First-principles data

The Ti–vacancy complex (TiIn–VIn) in c-indium oxide (charge -1, spin 1/2, on the In site with 6 O at a mean 2.18 Å and the In site with 6 O at a mean 2.19 Å, about C1 symmetry, nucleus: In with 6 O at 2.11 to 2.23 Å, 2.23 Å from the atom with the most spin) was studied in DD-PBE0 on HSE06 geometries (remark: this charge is never the stable one; the isotropic part lacks core polarization), where its isotropic ¹¹⁵In hyperfine coupling a equals -141 MHz and its axial ¹¹⁵In hyperfine coupling b (A∥ = a + 2b) equals 0.54 MHz.